First-principles data

Crystal, Case, Functional, Remark, Core-hole screening part of the silicon 2p XPS peak shift from the mean position inside the defect-free amorphous Si₃N₄ layer [eV]
SiO₂/Si₃N₄ interface, Si atom (bonded to 4 N at 1.67 to 1.82 Å; 3.1 Å from the defect's centre; 6.9 Å into the amorphous Si3N4 from the interface) at an N vacancy (charge +1; 4.6 Å into the amorphous Si3N4 from the interface) in a stack, PBEsol ΔSCF on HSE06 geometries, atoms' shifts narrowly missed their lab check; one small model of the interface; the frozen core made Si's shifts 12% too large in test molecules, 0.00